Computed values

formula & space group & system & theory & remark & result \\
\hline
Ga5NiSc & #123 & - & DFT-HSE06 & - & density of states N(E) averaged over approximately E_F ± 0.2 eV 0.331 states/eV per atom; Voigt–Reuss–Hill shear modulus 49.05 GPa; polycrystalline Young's modulus (Hill) 125.6 GPa; elastic stiffness constant C11 182.1 GPa; elastic stiffness constant C12 38.51 GPa; elastic stiffness constant C13 57.25 GPa \\
BiSb3S3 & #166 & - & rVV10 & - & theoretical VBM–CBM gap 0.00 eV \\
Pb7Se3Te4 & #166 & +1.6% uniaxial strain along [0001], other dimensions held & DFT-r2SCAN & - & mean nearest-neighbour distance 3.179 Å; shortest center-to-vertex distance in the Se coordination polyhedron 3.129 Å; distance from Se to its farthest first-shell neighbor 3.132 Å \\
ZnNiPt2 & #47 & no spin & LDA (VWN) & - & density of states N(E) averaged over approximately E_F ± 0.4 eV 1.321 states/eV per atom \\
Hg3Cd3S2Te4 & #156 & - & PBEsol+D3(BJ) & doubtful: it includes the strain energy of another functional's geometry & formation energy from the elements -0.21 eV/atom \\
inverse perovskite SnSr3O & - & - & DFT (LDA) & - & polycrystalline longitudinal elastic wave velocity v_l 4.687 km/s; aggregate shear-wave velocity V_S 2.899 km/s; Debye characteristic temperature from elastic data 323.4 K \\
anti-Ruddlesden–Popper Ca4As2O & I4/mmm & -0.75% biaxial strain in the (100) plane & DFT-r2SCAN & - & theoretical VBM–CBM gap 1.54 eV \\
Nb3VAs4Te4 & C2 & - & DFT-HSE06 & - & largest atomic spin magnetic moment 2.260 Bohr magnetons \\
SnMnTl2Te4 & #121 & +2% biaxial strain in the (001) plane, other dimensions held & BLYP & - & largest atomic spin magnetic moment 4.506 Bohr magnetons \\
CoFe7 & #139 & - & DFT (LDA) & - & volume per atom 10.5 Å³ per atom \\
ordered GaP0.875Sb0.125 & #121 & - & PBEsol+D3(BJ) & - & m_e* 0.14 m_0 \\
Mg4Hf4Cu3AgCd4 & P-43m & - & DFT-r2SCAN & - & volume per atom 18.4 Å³ per atom \\